Simulation summary

Q: What does BLYP give for a (100) slab of titanium manganese antimonide TiMnSb (space group #129) (4.1 Å thin film) (remark: doubtful: it includes the strain energy of another functional's geometry)?
A: The surface energy is 0.96 J/m2.

Task: estimate the HISS result for a (11-20) slab of strontium hafnium phosphide SrHfP2 (space group #160) (7.6 Å thin film) (remark: doubtful: it includes the strain energy of another functional's geometry).
Answer: surface energy 0.98 J/m2

Task: estimate the PET-OMat-S (machine-learned potential) result for the (010) surface of RuNi5 (space group Pmmn) (11.2 Å film).
Answer: surface energy 2.23 J/m2

Task: estimate the CHGNet 0.3.0 (machine-learned potential) result for the MgCN2(110) surface (space group #122) (9.5 Å thin film) (remark: doubtful: the cells may differ in a second way, such as a distortion that only some of them made, so their differences needn't come from the stated change).
Answer: surface energy 0.29 J/m2

Task: estimate the SOGGA result for a (110) slab of La-Ni-Ga compound La2NiGa6 (space group #225) (9.4 Å thin film) (remark: doubtful: it includes the strain energy of another functional's geometry).
Answer: surface energy 1.28 J/m2

Task: estimate the PET-MAD-S 1.6 (machine-learned potential) result for a (100) slab of titanium ruthenium silicide Ti2RuSi2 (space group #127) (6.1 Å thin film).
Answer: surface energy 2.50 J/m2

Q: What does AM05 give for the HgZnSSe(110) surface (space group #17) (12.2 Å thin film)?
A: The surface energy is 0.27 J/m2.

Q: What does mBEEF give for a (10-10) slab of lithium zirconium selenide LiZrSe2 (space group #164) (9.6 Å thin film) (remark: doubtful: it includes the strain energy of another functional's geometry)?
A: The surface energy is 0.47 J/m2.

Q: What does HSE06 hybrid DFT give for the Al5P3AsSb(11-20) surface (space group #160) (8.0 Å thin film)?
A: The surface energy is 0.75 J/m2.

Task: estimate the DFT (PBEsol) result for a (010) slab of strontium zinc antimonide SrZnSb2 (space group #62) (10.9 Å thin film).
Answer: surface energy 0.69 J/m2

Task: estimate the PET-MAD-S 1.6 (machine-learned potential) result for a (010) slab of rubidium lutetium fluoride Rb3LuF6 (space group #12) (9.9 Å thin film).
Answer: surface energy 0.36 J/m2

Q: What does r2SCAN meta-GGA give for a (010) slab of barium calcium niobium oxide Ba2CaNbO6 (space group #12) (5.9 Å thin film)?
A: The surface energy is 1.02 J/m2.

Task: estimate the r²SCAN+SOC result for the (11-20) surface of CaLaRh4In2 (space group P-6m2) (11.3 Å film) (remark: doubtful: it includes the strain energy of another functional's geometry).
Answer: surface energy 1.10 J/m2

Q: What does DFT (PBEsol) give for the (10-10) surface of Ti2Co3Ga (space group P-3m1) (3.5 Å film)?
A: The surface energy is 2.53 J/m2.

Q: What does DFT (PBEsol) give for the (001) surface of Sc6Ag5Sn (space group Immm) (7.2 Å film)?
A: The surface energy is 1.30 J/m2.

Task: estimate the r2SCAN meta-GGA result for the (101) surface of Ta4Nb5Rh (space group P4/mmm) (9.6 Å film).
Answer: surface energy 2.70 J/m2